DFT results

vdW-DF3-opt1 run on Zn3AgRh2 [Cmmm, no. 65], (0 1 0) surface, 12.7 Å film (remark: doubtful: it includes the strain energy of another functional's geometry) finished: surface energy = 1.86 J/m²
PET-MAD-S 1.6 (machine-learned potential) run on Al5Ag4 [P-1, no. 2], (0 1 0) surface, 8.5 Å film finished: surface energy = 1.08 J/m²
EAM (force field) run on Co3NiCu3 [R3m], (11-20) surface, 4.9 Å film finished: surface energy = 1.99 J/m²
PBEsol run on PtB [P-3m1, no. 164], (11-20) surface, 6.1 Å film finished: surface energy = 2.02 J/m²
r2SCAN+SOC run on CuSr2Si [R3m, no. 160], (11-20) surface, 4.2 Å film (remark: doubtful: it includes the strain energy of another functional's geometry) finished: surface energy = 0.70 J/m²
r2SCAN+D3(BJ) run on ZnHf5 [P4/mmm, no. 123], (1 1 0) surface, 4.4 Å film finished: surface energy = 1.93 J/m²
MACE-MPA-0 (machine-learned potential) run on InAu3Pd [Cmcm, no. 63], (0 1 0) surface, 10.7 Å film (remark: doubtful) finished: surface energy = 0.80 J/m²
HSE06 run on ScYSb [P4/nmm, no. 129], (1 0 0) surface, 10.7 Å film (remark: doubtful: it includes the strain energy of another functional's geometry) finished: surface energy = 1.22 J/m²